Computed values

HSE predicts that orthorhombic PdPtB (space group Pmn2₁) (1:1 superlattice) has an E_f of -0.41 eV atom⁻¹.
r²SCAN predicts that LiCoIrSi (space group R-3m) (2 + 2 superlattice) has a volumetric mass density of 10.75 g/cm^3, an average nearest-neighbour interatomic distance of 2.364 angstrom, a length of lattice vector a of 3.960 angstrom, a unit-cell edge length c of 19.53 angstrom, a Co–neighbour distance averaged over the 8 closest atoms of 2.410 angstrom and an Ir–neighbour distance averaged over the 8 closest atoms of 2.451 angstrom.
PET-OMat-S (machine-learned potential) gives tetragonal Co₄Mn₂GaSi (space group P4/nmm) (2:2 superlattice) a bulk elastic modulus of 200 GPa.
GGA-PBEsol predicts that NaLiTi2S4 (space group P2/m) (1 + 1 superlattice) has an atomic volume of 16.6 A^3/atom.
vdW-DF2 predicts that a 2D form of NiTe (bilayer, parallel stacking, Te above subsurface Te) (remark: doubtful) has a vacuum work function of 5.00 eV.
DFT-LDA gives monoclinic Sr₂Mg₄CuAu (space group C2/m) (2:2 superlattice) a calculated band-gap energy of 0.00 eV.
GGA-PBEsol predicts that LaAg2AlPb (space group P4/mmm) (2 + 2 superlattice) has an atomic volume of 23.2 A^3/atom.
HSE06+D3 gives a sheet of LaFI2 (two layers, parallel, I over La) an ionization potential of 7.16 eV.